| crystal | symmetry | case | theory | remark | result | measured |
|---|---|---|---|---|---|---|
| magnesium sulphide (MgS) | F-43m | - | AFQMC | - | cohesion energy 3.983 eV/atom | MgS (Fm-3m): cohesive energy 739 kJ/mol (heats of formation) |
| Zr$_{2}$Ag$_{4}$Se$_{3}$S$_{3}$ | Cm | - | hybrid DFT (HSE06) | - | calculated minimum direct energy gap 1.674 eV; harmonic mean of the directional hole effective masses 0.787 m0 | - |
| brookite TiO2 | Pbca | +4.5% shear strain between [100] and [001] | CHGNet 0.3.0 (machine-learned potential) | without LO-TO splitting | top zone-centre optical mode 798 cm^-1 | unstrained TiO2 (rutile, P42/mnm): highest zone-centre phonon 826 cm⁻¹ (single crystal, B2g mode) |
| Al$_{2}$GaP$_{3}$ | Imm2 | +2% strain along [100], no Poisson relaxation | DFT (LDA) | - | calculated E$_{g}$ 1.44 eV | - |